Computed values

We ran r²SCAN on a single H substituting for one O in amorphous Ga–Sn oxide of composition Ga:Sn = 1:1 (two H–Sn bonds (1.88 Å, 1.96 Å), first O neighbour of H at 2.43 Å, defect in the +1 charge state) (remark: a learned potential made the glass; this method's wavenumbers just missed their lab check) and found that its highest harmonic wavenumber of H is 1592 cm-1 and its Bader charge of H is -0.50 e.

We ran r²SCAN on substitutional hydrogen on an oxygen site, H_O, in amorphous indium tin zinc oxide (In:Sn:Zn = 1:1:1) (-1 charge state, H–Sn and H–In bond lengths 1.79 and 2.18 Å, shortest H···O distance 2.46 Å) (remark: a learned potential made the glass; this method's wavenumbers just missed their lab check) and found that its highest harmonic wavenumber of H is 1542 cm-1 and its Bader charge of H is -0.46 e.

When interstitial H in amorphous In-Sc oxide (In:Sc = 5:1) (charge -1, with H bonded to In at 1.84 Å, In at 2.40 Å, and 2.58 Å from the nearest O) is calculated with r²SCAN (remark: a learned potential made the glass; this method's wavenumbers just missed their lab check), the highest harmonic wavenumber of H is 1477 cm-1 and the Bader charge of H is -0.48 e.